Computed values

| crystal | symmetry | theory | remark | mixing energy relative to Sr<sub>2</sub>Ni<sub>2</sub>As<sub>2</sub>N and Sr<sub>2</sub>Ni<sub>2</sub>Sb<sub>2</sub>N in the C2/m structure [meV per atom] |
|---|---|---|---|---|
| triclinic Ni<sub>2</sub>Sr<sub>2</sub>SbAsN | P1 | hybrid DFT (HSE06) | doubtful: it includes the strain energy of another functional's geometry | 15.63 |
| Sr4Ni4SbAs3N2 | P1 | WC | doubtful: it includes the strain energy of another functional's geometry | 10.98 |